Compound, Space group, Case, Theory, Remark, Result
one N atom replacing one O atom in amorphous In-Ga-Zn oxide (In:Ga:Zn atomic ratio 3:1:2), -, "charge 0, with N bonded to In at 2.12 Å, In at 2.17 Å, In at 2.17 Å, In at 2.46 Å", DFT (r2SCAN), a learned potential made the glass, Bader effective charge of that N -1.17 e
Si(001)-(2×1) with SB steps having rebonded edges and H passivation away from the reaction site, -, "reaction SiH2Cl2(g) → SiH2Cl* + Cl* (dissociative adsorption; SiH2Cl goes to the Ge atom and Cl to the Si atom) at two neighbouring rebonded atoms at a step's foot (bare Si and bare Ge), 4.73 nm² cell", rev-vdW-DF2//r2SCAN+rVV10, r2SCAN+rVV10 missed its lab check on barriers; a barrierless path may exist, transition-state energy relative to the adsorbed state 0.12 eV; transition-state energy relative to the separated reactants -0.54 eV; reverse barrier 1.76 eV
α-AlF3 (01-12) surface with one additional AlF3 unit on it, -, "reaction Al* + pyridine(g) → Al(py)* (py = pyridine) at the added Al atom (originally bonded to 5 F), 1.92 nm² cell", ωB97M-V//r2SCAN+rVV10, not checked against measurements; a state may be metastable, ligand-uptake reaction energy -1.40 eV
the aqueous cleavage of the Si-N bond of Si(NH2)2-NH in the ring Si(NH2)2NH(SiH2NH) (a cluster model of silicon nitride) by HF, -, "3 further explicit waters, etchant at 1 mol/L, associative path", ωB97M-V/SMD//B3LYP-D4, this method missed its lab check, "electronic energy ΔE of the prereaction complex referenced to the free reactants -52.6 kJ/mol; electronic energy of TS1 (Si–F bond formation) relative to the isolated reactants -45.4 kJ/mol; electronic energy of INT1 (adduct) relative to the isolated reactants -116.2 kJ/mol; electronic energy of TS2 (H transfer) relative to the separated reactants -85.6 kJ/mol; electronic energy change on forming the second intermediate (an adduct) from the isolated reactants -95.4 kJ/mol; electronic energy of transition state 3, where the silicon–nitrogen bond breaks and hydrogen is transferred, relative to infinitely separated reactants -92.4 kJ/mol"
O out-diffusion at the Ru(0001) surface, -, "the most weakly bound atom of an adsorbed layer of 5.2 O atoms/nm² (3 per cell), with the others left on the surface, from its most stable site 2.15 to 4.3 Å deep to that up to 2.15 Å deep", r2SCAN+rVV10 on rescaled rev-vdW-DF2 geometries, not checked against measurements, overall activation barrier Ea (not ZPE-corrected) 1.56 eV
I atom elimination from CHFClI upon gas-phase electron capture to leave the CHFCl⁻ anion, -, -, B2GP-PLYP-D3(BJ)//ωB97X-D3(BJ), not checked against measurements, 0 K thermochemical threshold energy 0.96 eV
dissociation of adsorbed NHN into adsorbed NH and N on Cu(111), -, -, rev-vdW-DF2, not checked against measurements, ΔE_rxn (species adsorbed separately) -0.05 eV
wurtzite GaN, "P63mc, #186", "complex of a missing Ga atom and a missing N atom, charge +2, spin 1, about Cs symmetry, nucleus: Ga with 4 N at 1.93 to 1.95 Å, 1.93 Å from the atom with the most spin, mean of 2 alike", r2SCAN on HSE06 geometries, the isotropic part lacks core polarization; in a test radical the isotropic part was over 25% off the all-electron value, gallium-69 contact hyperfine constant -49.8 MHz; ⁶⁹Ga anisotropic hyperfine parameter b (A∥ = a + 2b) 0.58 MHz